Computed values

Compound; Symmetry; Case; Functional; Remark; Result
LaRhAl2; -; (001) surface slab, about 11 Å thick (on the ordered crystal's own axes); GGA-PBEsol; -; work function 3.93 eV
BaCaIrGa; R3m; -; r2SCAN+D3(BJ)-ATM+SOC; doubtful: it includes the strain energy of another functional's geometry; heat of formation -0.47 eV per atom
Sn4SiGe5; Cm; neutral silicon-on-tin antisite (site 2 of 4), 30-atom cell; optPBE-vdW; -; D(E) averaged from about 0.4 eV below to about 0.4 eV above EF 0.093 states/eV per atom
Y2ScRh3; P4/mmm; cadmium incorporated on the scandium sublattice, 1 in 4; BEEF-vdW; -; D(E) averaged from about 0.4 eV below to about 0.4 eV above EF 0.465 states/eV per atom